Simulation summary

Formula	Symmetry	System	Functional	Remark	Result
La8Ge5Te	I-4, tetragonal	-	r²SCAN	-	unit-cell parameter a 9.446 Å; c-axis length 9.381 Å
Ti2NbMn3	P4/mmm	-	r²SCAN	doubtful	unit-cell parameter a 3.031 Å; c-axis length 9.120 Å
Hf2TiTe6	P-3m1, trigonal	Se dopant on a Te site (Se(Te)) (site 1 of 3), 1 out of 24	r2SCAN+D3(BJ)	-	unit-cell parameter a 3.901 Å; c-axis length 20.00 Å; mean dopant–neighbour distance over the 3 closest atoms 2.661 Å; volume change per atom -0.551 %
In2Ga4BP7	Cm, monoclinic	Si dopant on an In site (Si(In)) (site 2 of 2), 1 out of 4	r²SCAN	-	unit-cell parameter a 27.45 Å; unit-cell parameter b 3.828 Å; c-axis length 5.373 Å; mean dopant–neighbour distance over the 4 closest atoms 2.267 Å; volume change per atom -2.581 %